formula & functional & remark & refractive index at 633 nm \\
\hline
amorphous 79.5SiO$_2$–14.5La$_2$O$_3$–6Al$_2$O$_3$ (mol%) & r2SCAN with HSE06's shift & a learned potential made the glass & 1.630 \\
amorphous 70.1SnO$_2$–16.2Ga$_2$O$_3$–13.6In$_2$O$_3$ (mol%) & r2SCAN with HSE06's shift & a learned potential made the glass & 2.053 \\